Relaxed structures from a DFT study of randomly placed interstitial O atoms in Co2Si (Pnma); 6.2 per 100 lattice sites, begun with parallel moments

They can include metastable forms, forms that only their symmetry keeps from distorting, and reference structures, such as a clean host or a free molecule. Many lattices were held, and may come from another functional. Learned potentials proposed many of the starting structures, and made any amorphous part.

A periodic cell (128 Co, 12 O and 64 Si atoms, net moment 67.3 μB), relaxed in PBEsol with the lattice free:
204
Lattice="-9.8781 -3.6909 -7.18 -9.841 3.6881 7.1301 -0.017 11.0727 -7.1574" pbc="T T T"
Co -12.199 8.308 -12.311
Co -7.228 8.253 -12.29
Si -8.649 6.541 -11.693
Co -10.858 6.459 -11.259
O -7.466 5.566 -10.727
Co -14.019 8.318 -10.371
Co -9.204 4.555 -10.302
Co -9.007 8.308 -10.33
Si -11.466 4.595 -10.022
Si -11.31 8.329 -9.99
Si -6.42 8.287 -9.963
Co -12.572 6.503 -9.294
Co -10.152 6.41 -8.954
Co -7.657 6.555 -8.985
Co -2.714 10.087 -8.998
Co -10.094 2.866 -8.873
Co -15.005 10.143 -8.767
Co -10.064 -0.893 -8.675
Co -5.158 6.445 -8.746
Co -10.097 10.128 -8.708
Co -5.152 10.165 -8.672
Si -13.546 4.628 -8.215
Si -13.673 8.378 -8.182
Si -8.705 0.877 -8.146
Si -8.732 8.377 -8.083
Si -8.98 4.673 -7.907
Si -4.033 8.291 -7.939
Co -16.489 8.368 -7.698
Co -11.685 0.887 -7.624
Co -11.393 4.6 -7.614
Co -6.741 4.682 -7.623
Co -11.579 8.327 -7.647
Co -6.52 8.307 -7.591
O -14.799 7.346 -7.237
O -9.867 7.348 -7.171
O -9.871 1.839 -7.137
Co -8.315 -0.902 -6.776
Co -13.119 6.355 -6.77
Co -18.137 10.123 -6.792
Co -13.194 10.113 -6.754
Co -13.112 2.744 -6.712
Co -8.195 2.857 -6.722
Co -3.42 6.438 -6.742
Co -8.288 10.121 -6.693
Co -3.36 10.134 -6.674
Co -8.093 6.434 -6.596
Si -15.816 10.188 -6.461
Si -10.911 -0.914 -6.403
Si -5.854 6.476 -6.419
Si -1.042 10.138 -6.424
Si -10.877 10.159 -6.441
Si -5.976 10.159 -6.391
Si -6.098 2.765 -6.158
Si -11.011 2.858 -6.182
Si -15.954 6.41 -6.229
Si -11.02 6.364 -6.217
Co -9.736 -2.784 -5.681
Co -14.586 0.93 -5.605
Co -9.649 4.622 -5.599
Co -4.772 8.325 -5.62
Co -14.585 4.727 -5.495
Co -19.56 8.378 -5.499
Co -14.568 8.407 -5.514
Co -9.658 8.392 -5.452
Co -9.687 0.827 -5.42
Co -4.745 4.694 -5.426
Co -7.204 0.94 -5.287
Co -17.052 8.255 -5.337
Co -17.064 4.597 -5.167
Co -12.119 8.296 -5.165
Co -2.323 8.292 -5.163
Co -12.09 12.015 -5.185
Co -12.148 0.918 -5.144
Co -12.141 4.607 -5.074
Co -7.212 4.614 -5.116
Co -7.2 8.313 -5.118
Co -7.211 11.984 -5.147
Si -8.612 -1.042 -4.555
Si -3.687 2.736 -4.53
Si -13.338 -0.929 -4.361
Si -13.338 2.738 -4.367
Si -18.276 6.441 -4.412
Si -13.348 6.481 -4.395
Si -3.49 6.466 -4.361
Si -13.245 10.194 -4.414
Si -8.395 10.165 -4.366
Si -3.515 10.169 -4.374
Si -8.388 2.765 -4.335
Si -8.394 6.455 -4.311
Co -15.634 2.764 -4.05
Co -5.828 6.448 -4.06
Co -15.492 10.211 -4.115
Co -10.736 10.165 -4.106
Co -5.808 10.161 -4.088
Co -5.705 -0.966 -4.013
Co -10.791 -0.922 -4.046
Co -10.678 2.745 -3.997
Co -0.891 6.426 -4.022
Co -15.668 6.497 -4.034
Co -10.686 6.46 -4.04
Co -5.853 2.738 -3.942
O -7.465 -0.028 -3.581
O -2.528 3.655 -3.502
Co -13.922 0.904 -3.154
Co -18.837 4.602 -3.218
Co -13.957 4.599 -3.211
Co -9.006 4.596 -3.151
Co -13.91 8.344 -3.208
Co -4.117 8.305 -3.219
Co -13.92 12.015 -3.161
Co -9.04 12.008 -3.206
Co -9.155 0.954 -3.056
Co -4.11 0.991 -3.107
Co -4.268 4.667 -3.073
Co -9 8.317 -3.148
Si -16.227 0.9 -2.866
Si -16.288 4.622 -2.882
Si -11.338 8.325 -2.88
Si -6.425 8.313 -2.872
Si -11.343 12.015 -2.87
Si -6.413 12.005 -2.869
Si -11.389 0.913 -2.835
Si -11.298 4.595 -2.849
Si -6.509 4.595 -2.792
Si -16.078 8.281 -2.7
Si -6.222 0.957 -2.583
Si -1.277 4.638 -2.637
Co -12.518 -0.915 -2.072
Co -17.42 2.751 -2.097
Co -12.502 2.76 -2.074
Co -2.703 6.423 -2.065
Co -17.477 6.504 -2.104
Co -12.509 6.479 -2.139
Co -12.523 10.187 -2.108
Co -7.612 10.169 -2.094
Co -7.601 2.695 -2.025
Co -7.613 6.475 -2.048
Co -7.582 -0.954 -1.867
Co -14.965 2.645 -1.776
Co -2.675 2.624 -1.805
Co -10.057 6.534 -1.77
Co -5.149 10.024 -1.771
Co -10.077 10.087 -1.8
Co -14.975 6.311 -1.742
Co -5.174 6.419 -1.744
Co -10.04 2.773 -1.561
Co -10.059 13.836 -1.572
Co -5.135 2.772 -1.479
Si -8.623 4.529 -0.962
Si -13.606 4.617 -1.033
Si -13.561 8.366 -1.008
Si -8.719 12.064 -1.016
Si -18.679 0.91 -0.818
Si -13.763 0.883 -0.803
Si -8.932 8.308 -0.796
Si -8.881 0.921 -0.727
Si -3.961 0.918 -0.709
Si -4.024 4.623 -0.72
Co -16.369 0.932 -0.533
Co -11.451 0.916 -0.505
Co -11.511 4.542 -0.518
Co -16.44 4.727 -0.494
Co -11.372 8.304 -0.503
Co -6.681 8.399 -0.53
Co -11.643 12.033 -0.503
Co -6.587 0.934 -0.393
Co -1.648 0.92 -0.384
Co -6.464 4.643 -0.432
O -14.804 3.639 -0.064
O -9.828 5.535 -0.051
O -14.812 7.392 -0.082
O -9.901 11.075 -0.055
O -4.956 7.445 -0.038
Co -13.08 6.383 0.344
Co -12.981 2.713 0.407
Co -8.129 6.514 0.441
Co -8.175 10.128 0.396
Co -8.247 2.786 0.451
Co -3.348 2.772 0.51
Si -10.736 2.734 0.721
Si -5.94 2.776 0.795
Si -15.997 2.646 0.887
Si -6.025 6.388 0.937
Si -10.951 6.55 0.918
Si -11.072 10.088 0.896
Co -14.563 0.906 1.47
Co -9.64 0.893 1.525
Co -4.756 0.916 1.541
Co -9.625 8.325 1.499
Co -14.568 4.656 1.627
Co -9.569 4.545 1.701
Co -12.059 4.721 1.87
Co -12.135 8.344 1.873
Co -7.148 4.588 2.036
Si -13.427 2.671 2.605
Si -8.279 2.752 2.79
Si -8.322 6.45 2.786
Co -10.519 2.716 3.064
Co -5.755 2.762 3.101
Co -10.546 6.381 3.149
O -12.262 3.69 3.559
Co -8.891 4.598 4.027
Si -11.049 4.637 4.551
Co -7.543 2.785 5.09

A periodic cell (128 Co, 12 O and 64 Si atoms, net moment 66.5 μB), relaxed in PBEsol with the lattice free:
204
Lattice="4.9316 -11.0639 0.0048 9.8612 7.3746 0.0109 0.0153 0.0004 14.3091" pbc="T T T"
O 4.942 0.004 0.01
O 4.948 3.662 0.028
Co 6.568 -4.634 0.438
Co 6.701 -0.982 0.441
Co 6.44 -8.286 0.472
Co 11.439 -4.63 0.486
Co 1.504 -0.927 0.478
Co 11.456 -0.932 0.467
Co 6.686 2.655 0.467
Co 11.453 2.756 0.474
Si 3.882 -4.596 0.747
Si 3.875 -8.29 0.756
Si 8.871 -4.609 0.763
Si 8.95 -0.938 0.767
Si 8.922 2.742 0.79
Si 8.812 6.45 0.767
Si 3.713 -0.991 0.912
Si 8.603 -8.293 0.959
Co 5.049 -10.136 1.541
Co 5.048 -6.435 1.525
Co 5.11 -2.759 1.523
Co 10.071 -2.776 1.546
Co 10.058 0.904 1.567
Co 10.027 4.605 1.556
Co 10.093 -6.354 1.741
Co 5.143 1.044 1.679
Co 7.615 -2.721 1.844
Co 2.593 0.799 1.917
Co 2.605 -2.792 2.012
Co 12.487 -2.76 1.999
Co 7.625 0.885 2.021
Co 12.475 0.917 2.011
Co 7.599 4.606 2.033
Co 7.579 -6.44 2.056
Si 6.156 -4.656 2.622
Si 6.152 -8.198 2.673
Si 11.403 -4.602 2.814
Si 1.413 -0.973 2.81
Si 6.395 -0.941 2.778
Si 11.278 -0.918 2.782
Si 11.27 2.748 2.775
Si 6.528 2.755 2.821
Co 3.956 -8.298 3.074
Co 3.973 -4.611 3.065
Co 9.155 -4.646 3.114
Co 8.972 -0.968 3.104
Co 4.08 -0.928 3.116
Co 4.294 2.83 3.098
Co 8.989 2.753 3.107
Co 8.96 6.456 3.074
O 7.334 -9.192 3.611
O 7.391 -3.711 3.582
Co 5.59 -10.182 3.949
Co 5.791 -6.419 4.003
Co 10.757 -2.759 4.001
Co 5.628 -2.74 4.011
Co 5.828 0.914 3.977
Co 10.664 0.92 3.979
Co 10.645 4.581 3.976
Co 10.739 -6.452 4.062
Si 3.434 -6.451 4.311
Si 8.377 -6.443 4.321
Si 3.394 -2.76 4.278
Si 13.207 -2.768 4.313
Si 8.395 0.922 4.321
Si 8.364 4.593 4.295
Si 3.646 0.842 4.428
Si 8.588 -2.74 4.521
Co 2.239 -4.612 5.029
Co 7.206 -0.957 5.046
Co 12.092 -4.622 5.101
Co 2.245 -0.933 5.056
Co 12.09 -0.893 5.107
Co 7.186 2.75 5.138
Co 7.109 -8.138 5.335
Co 7.15 -4.722 5.345
Co 4.667 -8.197 5.373
Co 4.666 -4.683 5.386
Co 9.664 -0.928 5.446
Co 4.677 2.854 5.415
Co 9.593 6.543 5.416
Co 9.654 -4.62 5.58
Co 4.727 -0.966 5.595
Co 9.633 2.753 5.584
Si 6.039 -10.19 6.167
Si 6.137 -2.702 6.229
Si 6.09 0.799 6.173
Si 11.086 1.002 6.185
Si 10.957 4.524 6.175
Si 10.774 -6.46 6.421
Si 5.882 -6.427 6.442
Si 10.781 -2.764 6.366
Co 3.221 -2.74 6.613
Co 3.228 0.913 6.631
Co 8.088 4.579 6.594
Co 3.397 -6.45 6.718
Co 8.299 -6.443 6.742
Co 13.017 -2.842 6.667
Co 8.188 0.961 6.694
Co 8.314 -2.742 6.763
O 4.843 -9.201 7.095
O 4.957 -3.719 7.135
O 5.014 1.836 7.145
O 9.896 0.03 7.199
O 9.862 5.551 7.162
Co 11.43 -4.604 7.569
Co 11.568 -0.968 7.628
Co 1.783 -0.86 7.574
Co 6.506 -0.933 7.589
Co 6.751 2.801 7.647
Co 11.415 2.773 7.579
Co 6.658 -8.268 7.673
Co 6.749 -4.638 7.725
Si 4.067 -0.941 7.868
Si 9.003 2.782 7.897
Si 8.978 -4.591 7.966
Si 3.801 -8.182 8.149
Si 3.761 -4.688 8.096
Si 13.597 -4.531 8.096
Si 3.846 2.85 8.08
Si 8.669 -0.964 8.152
Co 10.102 -6.466 8.729
Co 5.16 -6.404 8.714
Co 10.079 -2.696 8.725
Co 5.163 -10.168 8.856
Co 5.247 -2.735 8.904
Co 5.265 0.857 8.864
Co 10.119 1.022 8.945
Co 10.18 4.534 8.927
Co 2.77 -2.836 8.991
Co 2.81 0.804 9.031
Co 7.703 4.539 8.986
Co 7.624 -6.454 9.242
Co 12.524 -2.735 9.22
Co 7.691 0.931 9.217
Co 7.657 -2.809 9.258
Co 12.536 0.934 9.285
Si 11.133 -4.532 9.789
Si 1.372 -0.869 9.804
Si 6.218 -8.197 9.872
Si 6.402 -4.641 10.031
Si 6.576 -0.932 9.98
Si 11.344 -0.925 10.029
Si 6.527 2.784 10.003
Si 11.392 2.784 10.026
Co 4.108 -4.599 10.338
Co 8.989 -4.625 10.321
Co 4.318 -0.846 10.254
Co 4.277 2.787 10.267
Co 9.026 2.799 10.331
Co 9.106 6.49 10.33
Co 4.057 -8.277 10.368
Co 9.079 -0.93 10.357
O 12.299 -5.527 10.745
O 2.579 -1.816 10.731
O 2.464 1.832 10.745
Co 5.804 -6.46 11.236
Co 10.55 -6.497 11.223
Co 5.909 -2.761 11.225
Co 10.767 -2.789 11.22
Co 5.897 0.914 11.176
Co 5.671 -10.216 11.259
Co 10.777 0.933 11.265
Co 10.678 4.586 11.278
Si 8.318 -6.453 11.518
Si 8.474 -2.787 11.539
Si 13.276 -2.728 11.543
Si 8.478 0.925 11.539
Si 3.494 -6.43 11.565
Si 3.697 -2.85 11.681
Si 3.685 0.856 11.669
Si 8.562 4.565 11.727
Co 2.3 -4.584 12.312
Co 7.218 -4.598 12.316
Co 7.29 -0.928 12.306
Co 12.138 -0.902 12.338
Co 7.254 2.798 12.286
Co 7.147 -8.234 12.475
Co 12.136 -4.496 12.474
Co 2.254 -0.814 12.479
Co 4.804 -1.059 12.629
Co 4.744 2.637 12.636
Co 4.695 -8.294 12.799
Co 4.764 -4.633 12.803
Co 9.653 -4.641 12.801
Co 9.724 -0.937 12.77
Co 9.725 2.743 12.791
Co 9.652 6.445 12.818
Si 11.058 -6.406 13.419
Si 6.217 0.94 13.376
Si 5.841 -10.133 13.59
Si 5.861 -6.459 13.56
Si 5.98 -2.812 13.58
Si 10.85 -2.776 13.567
Si 10.886 0.912 13.584
Si 10.882 4.593 13.592
Co 8.298 -2.766 13.836
Co 3.301 -6.448 13.871
Co 8.104 -6.401 13.859
Co 3.322 -2.752 13.891
Co 13.16 -2.758 13.888
Co 8.379 0.895 13.875
Co 3.172 1.016 13.9
Co 8.28 4.58 13.931

A periodic cell (128 Co, 12 O and 64 Si atoms, net moment 65.9 μB), relaxed in PBEsol with the lattice free:
204
Lattice="-9.8598 -7.3927 0.0106 -9.8475 7.3762 0.0122 0.0165 -0.0015 -14.3106" pbc="T T T"
O -4.88 -0.056 -14.284
Co -13.232 -4.655 -13.855
Co -8.122 -4.575 -13.897
Co -3.153 -1.022 -13.852
Co -18.088 -0.912 -13.861
Co -13.155 -0.928 -13.859
Co -8.323 -0.933 -13.85
Co -12.946 2.711 -13.829
Co -8.227 2.773 -13.798
Si -10.723 2.748 -13.553
Si -15.764 -0.938 -13.535
Si -10.844 -0.917 -13.536
Si -5.919 2.793 -13.519
Si -10.733 6.439 -13.534
Si -6.171 -0.981 -13.35
Si -11.055 -4.568 -13.345
Si -15.864 2.689 -13.344
Co -9.66 -2.781 -12.781
Co -14.521 0.885 -12.792
Co -9.584 4.615 -12.77
Co -14.588 -2.752 -12.734
Co -9.648 0.896 -12.741
Co -9.605 -6.567 -12.569
Co -4.661 -2.658 -12.594
Co -4.783 0.961 -12.592
Co -12.132 -2.624 -12.439
Co -16.976 0.786 -12.44
Co -12.013 4.675 -12.431
Co -7.177 -2.815 -12.262
Co -12.063 0.904 -12.277
Co -7.22 0.887 -12.253
Co -2.255 0.939 -12.268
Co -7.167 4.631 -12.292
Si -8.518 -4.545 -11.678
Si -13.415 2.644 -11.662
Si -3.657 2.73 -11.659
Si -8.428 -0.953 -11.514
Si -18.211 -0.94 -11.482
Si -13.327 -0.891 -11.493
Si -3.417 -0.929 -11.463
Si -8.312 2.759 -11.487
Co -10.721 -0.964 -11.19
Co -15.635 -0.915 -11.165
Co -5.762 -0.949 -11.161
Co -10.55 2.7 -11.239
Co -5.83 2.788 -11.169
Co -10.714 6.448 -11.182
Co -10.606 -4.669 -11.114
Co -15.507 2.776 -11.122
O -7.44 -5.578 -10.697
O -12.349 -3.659 -10.731
O -12.32 3.676 -10.712
Co -8.921 -2.803 -10.278
Co -13.839 0.923 -10.26
Co -9.042 0.9 -10.321
Co -4.048 0.951 -10.3
Co -8.945 4.615 -10.344
Co -9.162 -6.519 -10.184
Co -14.071 -2.709 -10.238
Co -4.236 -2.742 -10.207
Si -11.331 0.874 -9.975
Si -6.363 0.912 -10.002
Si -1.566 0.898 -9.971
Si -6.435 4.636 -9.955
Si -6.485 -2.791 -9.95
Si -11.087 -2.694 -9.785
Si -16.013 0.846 -9.757
Si -11.13 4.679 -9.829
Co -12.529 -0.97 -9.167
Co -2.678 -0.963 -9.193
Co -17.421 -0.905 -9.161
Co -7.599 -0.925 -9.219
Co -7.547 2.735 -9.216
Co -12.473 -4.653 -9.029
Co -7.603 -4.571 -8.957
Co -12.539 2.661 -8.985
Co -5.159 -1.01 -8.856
Co -10.034 2.887 -8.868
Co -10.039 6.562 -8.842
Co -14.955 -0.972 -8.682
Co -10.07 -0.882 -8.688
Co -15.004 2.741 -8.658
Co -5.106 2.743 -8.698
Co -10.035 -4.598 -8.65
Si -8.731 0.872 -8.119
Si -3.704 0.965 -8.103
Si -8.576 4.599 -8.145
Si -13.774 -2.794 -7.882
Si -8.852 -2.751 -7.925
Si -4.011 -2.792 -7.872
Si -13.879 0.883 -7.905
Si -8.842 -6.458 -7.835
Co -6.611 0.99 -7.669
Co -11.478 -2.763 -7.596
Co -6.539 -2.762 -7.592
Co -11.643 0.842 -7.612
Co -1.514 0.904 -7.594
Co -11.602 4.514 -7.597
Co -6.423 4.612 -7.59
Co -16.398 0.876 -7.541
O -4.95 -0.001 -7.173
O -9.842 5.498 -7.159
O -9.845 1.892 -7.141
Co -13.156 -4.662 -6.717
Co -3.252 -0.953 -6.714
Co -13.18 -0.934 -6.681
Co -8.331 -0.892 -6.734
Co -13.244 2.723 -6.683
Co -8.074 2.863 -6.729
Co -8.252 -4.6 -6.643
Co -17.949 -0.926 -6.649
Si -10.837 -4.628 -6.4
Si -10.838 -0.93 -6.385
Si -15.797 2.748 -6.379
Si -5.828 2.781 -6.374
Si -15.721 -0.964 -6.342
Si -6.154 -1.012 -6.234
Si -1.117 -0.831 -6.201
Si -11.08 2.762 -6.169
Co -9.616 -6.492 -5.589
Co -14.55 -2.782 -5.553
Co -9.647 -2.769 -5.626
Co -4.775 -2.761 -5.61
Co -14.615 0.871 -5.578
Co -4.683 0.937 -5.456
Co -9.643 4.545 -5.45
Co -9.628 0.799 -5.39
Co -12.094 -2.668 -5.306
Co -7.155 0.855 -5.315
Co -12.148 4.747 -5.241
Co -7.231 -2.784 -5.132
Co -17.04 0.872 -5.108
Co -12.132 0.908 -5.115
Co -2.207 0.97 -5.094
Co -7.124 4.597 -5.1
Si -13.429 -4.66 -4.515
Si -13.534 2.677 -4.479
Si -8.476 2.833 -4.507
Si -8.303 -4.656 -4.328
Si -18.219 -0.949 -4.32
Si -13.32 -0.94 -4.317
Si -8.381 -0.932 -4.338
Si -3.463 -0.873 -4.322
Co -10.514 -4.678 -4.103
Co -10.738 -0.958 -4.02
Co -15.616 -0.943 -4.008
Co -5.8 -0.902 -4.016
Co -15.718 2.757 -4.05
Co -5.677 2.816 -3.996
Co -10.67 6.447 -3.972
Co -10.584 2.682 -3.947
O -12.252 -3.692 -3.594
O -12.308 3.687 -3.569
O -7.415 1.796 -3.536
Co -8.942 -2.792 -3.163
Co -4.219 -2.733 -3.179
Co -9.007 -6.489 -3.137
Co -13.905 0.909 -3.123
Co -4.009 0.977 -3.138
Co -8.878 4.591 -3.103
Co -14.059 -2.743 -3.043
Co -9.184 0.84 -3.017
Si -6.481 -2.754 -2.832
Si -11.422 0.847 -2.801
Si -16.239 0.889 -2.819
Si -1.449 0.935 -2.819
Si -6.419 4.621 -2.777
Si -11.114 -2.687 -2.639
Si -6.19 0.862 -2.602
Si -11.061 4.678 -2.64
Co -7.586 -4.632 -2.046
Co -12.537 -0.975 -2.003
Co -17.396 -0.942 -2.008
Co -7.629 -0.895 -2.033
Co -2.625 -0.916 -2.048
Co -12.538 -4.625 -1.854
Co -12.514 2.648 -1.861
Co -14.991 2.68 -1.759
Co -7.592 2.849 -1.799
Co -10.052 -4.547 -1.732
Co -5.143 -1.083 -1.684
Co -14.967 -0.946 -1.534
Co -10.07 -0.897 -1.526
Co -10.027 2.771 -1.514
Co -5.157 2.751 -1.501
Co -9.996 6.507 -1.528
Si -3.694 -2.752 -0.954
Si -18.458 0.864 -0.925
Si -3.796 0.968 -0.934
Si -8.925 -2.747 -0.793
Si -13.779 0.9 -0.767
Si -13.785 -2.77 -0.721
Si -8.914 0.922 -0.705
Si -8.836 4.63 -0.748
Co -6.685 -2.684 -0.474
Co -16.274 0.938 -0.468
Co -11.453 -2.789 -0.426
Co -11.453 0.913 -0.444
Co -1.681 0.854 -0.443
Co -6.699 0.959 -0.39
Co -11.379 4.608 -0.439
Co -6.529 4.629 -0.43
O -9.875 -5.527 -0.003
O -4.962 -3.679 -0.042
